{"compound": "Li3CuI4", "space_group": "P-43m, #215", "method": "DD-r²SCANH with spin-orbit coupling", "theoretical band gap [eV]": 5.21}
{"compound": "CsTi2Se4", "space_group": "R-3m", "system": "no spin", "method": "GGA-PBE", "theoretical band gap [eV]": 0.00}
{"compound": "Li8Sb2O8(O2)", "space_group": "P-1, #2", "method": "r²SCAN", "theoretical band gap [eV]": 3.12}
{"compound": "PtSc2MoO6", "space_group": "Cmmm, #65", "method": "HSE", "theoretical band gap [eV]": 2.00}
{"compound": "Sb", "space_group": "Cccm, #66", "measured": "Sb (amorphous): band gap 0.1 eV", "method": "r²SCAN+rVV10", "theoretical band gap [eV]": 0.00}
{"compound": "YOs2", "space_group": "Fd-3m, #227", "measured": "YOs2 (C14, P63/mmc): band gap 0 eV (a metal, no gap)", "method": "GGA-PBE", "theoretical band gap [eV]": 0.00}
{"compound": "ordered LiIn0.5Ga0.5S2", "space_group": "I-4, #82", "method": "HSEsol", "theoretical band gap [eV]": 3.68}
{"compound": "Fe2CoIr", "space_group": "Imm2, #44", "system": "spin-unpolarized", "method": "r²SCAN+rVV10", "theoretical band gap [eV]": 0.00}
{"compound": "KCuF2", "space_group": "I41/amd", "method": "HSE", "theoretical band gap [eV]": 3.43}
{"compound": "CaBe(OH)4", "space_group": "I222, #23", "method": "HSE", "theoretical band gap [eV]": 6.66}
{"compound": "CrS", "space_group": "Cccm", "method": "HSE", "theoretical band gap [eV]": 2.37}
{"compound": "BaSO4", "space_group": "P2_1/c, #14", "method": "HSE", "theoretical band gap [eV]": 7.83}